Calculations on CsClF (No. 139) with r²SCAN (remark: doubtful) yield a hole mass (harmonic mean over directions) of 5.151 m_e.
With r²SCAN, we obtain for GaAlS₃ (No. 36) a hole mass (harmonic mean over directions) of 1.357 m_e.
Calculations on Mo₂SSe₂Te (No. 8) with GGA-PBEsol yield a hole mass (harmonic mean over directions) of 1.254 m_e.
With r²SCAN, we obtain for Cd₂Si₂P₃As (No. 5) a hole mass (harmonic mean over directions) of 0.260 m_e, a shear modulus (Hill average) of 40.73 GPa, a Young's modulus (Hill average) of 104.4 GPa, a Poisson's ratio (Hill average) of 0.281, a longitudinal speed of sound in a polycrystal of 5.608 km/s and a transverse speed of sound in a polycrystal of 3.093 km/s.
With TASK, we obtain for CsRbAs₃ (No. 69) a hole mass (harmonic mean over directions) of 0.824 m_e.
Calculations on Cs₂GeBrCl₄I (No. 107) with AM05 yield a hole mass (harmonic mean over directions) of 1.173 m_e.
Calculations on BaMgZr₂O₆ (No. 121) with r²SCAN yield a hole mass (harmonic mean over directions) of 1.323 m_e.
With GGA-PBEsol, we obtain for Ca₂VO₄ (No. 55) (remark: doubtful: the gap is so narrow that the bands may be inverted) a hole mass (harmonic mean over directions) of 2.985 m_e.
Calculations on ScTiTaO₆ (No. 102) with r²SCAN yield a hole mass (harmonic mean over directions) of 2.143 m_e.
Calculations on BaTiS₄ (No. 15) with r2SCAN+D3(BJ) (remark: doubtful) yield a hole mass (harmonic mean over directions) of 1.120 m_e.
With HSE06+D3(BJ), we obtain for SrCa₃S₂Cl₄ (No. 6) a hole mass (harmonic mean over directions) of 0.987 m_e, a shear modulus (Hill average) of 16.05 GPa, a Young's modulus (Hill average) of 40.64 GPa, a highest zone-centre vibration of the computed cell of 288.7 cm⁻¹, an energy of mixing from Ca2SCl2 and Sr2SCl2 in the R-3m structure of 6.313 meV/atom and a Poisson's ratio (Hill average) of 0.266.
Calculations on ZnIn₂Se₂S₂ (No. 35) with r²SCAN yield a hole mass (harmonic mean over directions) of 0.396 m_e, a shear modulus (Hill average) of 22.71 GPa, a Young's modulus (Hill average) of 58.04 GPa, a highest zone-centre vibration of the computed cell of 317.7 cm⁻¹, an energy of mixing from ZnIn2Se4 and ZnIn2S4 in the P-42m structure of 2.901 meV/atom and a Poisson's ratio (Hill average) of 0.278.